Simulation summary

A C atom (in C6H15O3Si; bonded to 3 H and C; one of 3 alike) of reacted Si(OEt)4 (split into C6H15O3Si (on Mo and O) and C2H5O (on Mo)) on O-covered Mo(110) (0.50 ML, threefold sites, 2×1) (coverage = 0.89/nm2) was studied in r²SCAN on r²SCAN+rVV10 geometries (remark: other products may be lower; the hole is probably overscreened in this small cell; a charge-transfer final state, so the main line may lie higher), where its QTAIM charge of C in the presence of the core hole, including the hole's charge equals -1.14 e and its extra electrons in the adsorbate's Bader volumes with the core hole relative to the ground state (overestimate of charge transfer) equals 0.42.
Within ωB97M-V/SMD//B3LYP-D4, the aqueous cleavage of the Ge-Ge bond of Ge(SiH3)2(OH)-GeH3 (a cluster model of SiGe) by water (3 further explicit waters, in pure water, associative path) (remark: this method missed its lab check) is found to have an E<sub>elec</sub>(RC) rel. to isolated reactants of -34.4 kJ mol⁻¹, an electronic energy of TS1 (Ge–O bond formation and H transfer) relative to the separated reactants of 87.5 kJ mol⁻¹, an electronic energy change from the separated reactants to the first intermediate (adduct) of 87.0 kJ mol⁻¹, a second-transition-state electronic energy ΔE measured from the isolated reactants (Ge–Ge bond scission) of 96.9 kJ mol⁻¹, an electronic energy of the second intermediate (bond cleaved, new group on the central atom) relative to the separated reactants of 90.9 kJ mol⁻¹ and an electronic energy ΔE of the third TS (transfer of H) measured from the isolated reactants of 103.1 kJ mol⁻¹.
Within DFT (r2SCAN), a freestanding [110]-oriented nanowire, 1.57 nm in diameter, of copper (No. 225) (periodic cell containing 43 atoms) is found to have a proportion of bulk bonds up to 3.03 Å long missing from the unrelaxed as-cut structure of 14 % and an undercoordinated atom fraction (as cut, before relaxation) of 47 %.
Within RPBE//r²SCAN+rVV10, the reaction SiH4(g) → SiH3* + H* (dissociative adsorption) at the two atoms of one dimer (bare Si and bare Si) on clean Si0.5Ge0.5(001)-2×1 (2.46 nm² cell) (remark: not checked against measurements; one random arrangement of the alloy) is found to have an adsorption energy of the reactant before it reacts (negative values mean binding) of 0.11 eV and a reaction energy from separated reactants to product of -1.59 eV.
Within DFT (r2SCAN), substitutional hydrogen on an oxygen site, H_O, in amorphous indium gallium zinc oxide (In:Ga:Zn = 1:4:1) (charge -1, H coordinated by 2 Ga (1.58 Å, 1.92 Å), nearest-neighbour O of H at 2.30 Å) (remark: a learned potential made the glass; this method's wavenumbers just missed their lab check) is found to have a highest-frequency H vibrational mode (harmonic) of 1828 cm^-1 and a Bader charge on H of -0.42 e.
Within PBEsol + Landauer transport, the MnP-type NiSi(010) / O (3.5 atoms/nm²) / MnP-type NiSi(010) stack (stack given from the bottom upwards, close-packed rows aligned) (remark: the same calculation in r2SCAN missed its lab check on sharp joins of pure metals; an idealized interface; a lower structure may exist) is found to have a Sharvin-corrected specific resistance of 1.26 fΩ m², a mean reflection coefficient for electrons of 41.8 % and a Landauer conductance per unit area of 0.3316 ×10¹⁵ S/m².
Within r²SCAN+rVV10, the reaction Ti(NMe2)4 → Ti(NMe2)3* + NMe2* (Ti(NMe2)4 = tetrakis(dimethylamido)titanium) on amorphous TiO<sub>2</sub> with 4.1 OH per 100 Å² of surface (surface cell area 1.46 nm²) (remark: one patch of a glass that a learned potential made) is found to have a Bader charge of the reacting O atom at the transition state of -1.22 e and a Bader charge of the reacting N atom at the transition state of -1.19 e.
Within ωB97M-V/SMD//B3LYP-D4 with no outer waters, the [Zn(CH<sub>2</sub>N<sub>5</sub>)(H<sub>2</sub>O)<sub>5</sub>]⁺ cation in water (octahedral, singlet, ligand bound by 1 ring N; ligand, in any protonation state: 5-aminotetrazolate) is found to have a Zn–N(ring) WBI of 0.18, a minimum zinc–water Wiberg bond index of 0.09 and a largest Zn–water Wiberg bond order of 0.12.
Within PBEsol (partly with r²SCAN force constants) + T-matrix and Boltzmann transport, the point defect Ge<sub>Al</sub> in α-aluminum(III) oxide (q = -3, Ge relaxed off-site, no electron–phonon scattering, defect density 1e20 cm⁻³, isotropic average) (remark: the same calculation in r2SCAN missed its lab check on dopants that give free carriers; the defect's scattering is probably a little low; may not be converged in the phonon mesh) is found to have a κ<sub>L</sub> (300 K, boundary MFP 20 nm) of 8.78 W/(m·K), a κ<sub>L</sub> (300 K, boundary MFP 100 nm) of 12.5 W/(m·K) and a κ<sub>L</sub> (300 K, boundary MFP 1000 nm) of 17.1 W/(m·K).
Within DFT (r2SCAN), the point defect P<sub>O</sub> in monoclinic gallium sesquioxide (charge state +1, at the O site coordinated by 3 Ga at 1.84–1.94 Å) is found to have an average net Bader charge of 2 gallium atoms at a distance of 3.0 Å from the defect centre of 1.90 e, an average net Bader charge of 4 oxygen atoms at a distance of 3.2 Å from the defect centre of -1.29 e, a Bader effective charge of an individual Ga atom at a distance of 3.3 Å from the defect center of 1.97 e, a Bader effective charge of an individual O atom at a distance of 3.4 Å from the defect center of -1.30 e, a Bader effective charge of an individual O atom at a distance of 3.9 Å from the defect center of -1.30 e and a Bader effective charge of an individual O atom at a distance of 4.6 Å from the defect center of -1.29 e.
Within rev-vdW-DF2, the dissociation of adsorbed MoO<sub>2</sub>(NH<sub>2</sub>)Br into adsorbed MoO<sub>2</sub>(NH)Br and H on Mo/N-terminated β-Mo<sub>2</sub>N(001) is found to have a stretched N-H bond length in the TS geometry (bond breaking) of 1.49 Å, a rigid-slab imaginary frequency at the first-order saddle point, given as a positive number of 1340 cm^-1, a net adsorbate charge at the transition state from Bader analysis of -1.72 e and a zero-point energy contribution to the forward activation barrier of -0.21 eV.
The point defect C<sub>Al</sub> in wurtzite aluminium nitride (No. 186) (+1 charge state, excluding phonon scattering by free carriers, isotropic average) was studied in HSE06 (partly with r²SCAN force constants) + T-matrix and Boltzmann transport (remark: the same calculation in r2SCAN missed its lab check on dopants that give free carriers; the defect's scattering is probably a little low), where its lattice thermal conductivity at room temperature for a defect concentration of 1 × 10¹⁷ cm⁻³ equals 340 W/(m·K), its phonon heat conductivity for 1 × 10¹⁸ defects per cubic centimetre at room temperature equals 338 W/(m·K), its lattice heat conductivity for 1 × 10¹⁹ defects per cubic centimeter at room temperature equals 322 W/(m·K), its 300 K lattice thermal conductivity at a defect density of 1E20 cm-3 equals 240 W/(m·K) and its κ<sub>L</sub> at room temperature with 1 × 10²¹ defects/cm³ equals 119 W/(m·K).
the gas-phase dissociation RuCl4⁺ → RuCl3 + Cl⁺ was studied in ωB97M-V//ωB97X-D3(BJ) (remark: not checked against measurements), where its ΔE<sub>diss</sub>(0 K) equals 5.54 eV.
The reaction C5HF6O2* + H2 → Hhfac + H* at a full inhibitor layer of hexafluoroacetylacetone (enol) (bound by Hhfac + NH2* → C5HO2F6* + NH3; 1.7 per nm²) on NH<sub>2</sub>/NH-terminated amorphous Si<sub>3</sub>N<sub>4</sub> (4.3 NH<sub>2</sub>/nm², 4.3 NH/nm²) (surface cell area 1.16 nm²) was studied in r²SCAN+rVV10 (remark: its edge-sharing tetrahedra may be unusually reactive; one patch of a glass that a learned potential made; the slab has a lower form), where its d_H-Si (new bond, product state) equals 1.47 Å.
Within LC-ωPBE-D3(BJ)/SMD//B3LYP-D4 with no outer waters, the aqueous equilibrium [TeO(OH)5]⁻ + C6H6O2 ⇌ [TeO(C6H4O2)(OH)3]⁻ + 2 H2O (ligand, in any protonation state: catecholate) (remark: not checked against measurements, and ωB97M-V/SMD's mean absolute error on binding constants is 8.1 log units) is found to have a common logarithm of the reaction equilibrium constant at 25 °C of 5.4.
The reaction [C4H9S]* + Hf(MeCp)2Me(OMe) → Me* + [C4H9S]Hf(MeCp)2(OMe) (Hf(MeCp)2Me(OMe) = methoxo(methyl)bis(methylcyclopentadienyl)hafnium) at a full inhibitor layer of butanethiol (bound by BuSH + OH* → C4H9S* + H2O; 3.3 per nm²) on amorphous HfO2 with 6.7 OH per nm² (1.19 nm² cell) was studied in r²SCAN+rVV10 (remark: not checked against measurements; one patch of a glass that a learned potential made), where its energy of the transition state with respect to the separated reactants equals 0.60 eV, its reaction barrier from the adsorbed state equals 1.66 eV, its ΔE<sub>rxn</sub> (separated reactants → adsorbed products) equals 0.22 eV and its net reaction energy with reactants and products at infinite separation equals 0.64 eV.
P42/nmc-phase Hf<sub>0.5</sub>Zr<sub>0.5</sub>O<sub>2</sub> whose cation sites are 3.12% Ta and whose anion sites are 1.56% N (zero external stress, random alloy modelled by one Zr<sub>16</sub>Hf<sub>15</sub>TaO<sub>63</sub>N SQS) was studied in hybrid DFT (HSE06) (remark: not checked against measurements), where its average ion-clamped dielectric constant ε<sub>∞</sub> equals 4.66.
Within harmonic transition-state theory on RPBE//rev-vdW-DF2, the reaction AlH2(Me-amd)* → AlH(Me-amd)* + H* on Al-terminated θ-CuAl2(001) (Me-amd: N,N'-dimethylacetamidinate) is found to have a log10 of the forward rate constant in s⁻¹ at 200 °C of 6.8, a log10 of the forward rate constant in s⁻¹ at 300 °C of 8.1, a log10 of the forward rate constant in s⁻¹ at 400 °C of 8.9, a base-10 logarithm of the per-site reverse rate constant in s⁻¹ at 300 °C and unit coverages of 9.2 and a log10 of the reactive sticking probability at 300 °C of -7.9.
the gas-phase protolysis Co(tmeda)Cl2 + N2H4 → Co(NH2NH)(tmeda)Cl + HCl (tmeda: tetramethylethylenediamine) was studied in collision-limit rate theory on ωB97M-V//ωB97X-D3(BJ) (remark: this method missed its lab check on rates; no saddle was found, and the real rate may be far lower), where its base-10 logarithm of an upper bound on the probability of reaction per collision (100 °C, high-pressure limit) equals -18.3, its base-10 logarithm of an upper bound on the probability of reaction per collision (200 °C, high-pressure limit) equals -14.6, its base-10 logarithm of an upper bound on the probability of reaction per collision (300 °C, high-pressure limit) equals -12.1 and its base-10 logarithm of an upper bound on the probability of reaction per collision (400 °C, high-pressure limit) equals -10.4.
Within ωB97M-V//ωB97X-D3(BJ), gaseous SiCl(SH) (name: chloro(sulfanyl)silicon) is found to have an energy change of the cation on relaxation from the neutral geometry of -0.37 eV and an anion relaxation energy (E<sub>relaxed</sub> − E<sub>neutral</sub> geometry) of -0.29 eV.
Within r²SCAN+rVV10, non-polar orthorhombic (Pbcn) Hf0.5Zr0.5O2 with Nb on 6.25% of the cation sites and N on 3.12% of the anion sites (stress-free, one quasi-random Hf15Zr15Nb2O62N2 cell) (remark: not checked against measurements) is found to have a shortest pseudocubic lattice parameter of 4.946 Å, an intermediate-length cell edge in the pseudocubic setting of 5.193 Å and a length of the longest pseudocubic cell edge of 5.688 Å.
the solution-phase reaction H<sub>2</sub>SO<sub>4</sub> + SiF(OH)<sub>2</sub>(OSiH<sub>3</sub>) → SiF(OH)<sub>2</sub>(OS(O)<sub>2</sub>(OH)) + SiH<sub>3</sub>(OH) (solvent: water) (1 molar in pure water, molecules treated as undissociated, explicit solvent omitted) was studied in DLPNO-CCSD(T)/CBS//B3LYP-D4 plus ωB97M-V/SMD solvation (remark: checked against only a few measurements), where its change in Gibbs energy on reaction at 25 °C equals 30.2 kJ mol⁻¹.
Within r²SCAN+rVV10 with PBEsol's Born charges and ε∞, Sr<sub>3</sub>Ti<sub>2</sub>O<sub>7</sub>:Zr (Ruddlesden-Popper structure, 2 Zr in place of Ti per 2 f.u.) (lowest arrangement found, stress-free, space group P21/m, the ideal Ruddlesden-Popper cell's axes a ≤ b, single domain at 0 K and fixed strain) (remark: this method missed its lab check; functionals disagree on whether it's polar; its symmetry isn't settled) is found to have an ε<sub>r</sub> along b between E = −1 and +1 MV/cm of 55.7, a field-induced polarization along b at 1 MV/cm of 4.84 μC/cm² and an energy storage density at 1 MV/cm along b of 2.39 J/cm³.
Within RPBE, a single W adatom on Ru(0001) with Ni in a quarter of its top layer (remark: the same calculation in r2SCAN+rVV10 missed its lab check on metal adatoms; the added element's arrangement is assumed) is found to have an adatom binding energy relative to the free atom (negative = bound) of -6.356 eV.